Computed values

We ran GGA-PBEsol on SrAuAs (I41md) and found that its theoretical energy band gap is 0.00 eV.
When the (101) surface of YCu4Al2 (I4/mmm) (7.9 Å film) is calculated with HSE06 hybrid DFT, the WF is 4.77 eV.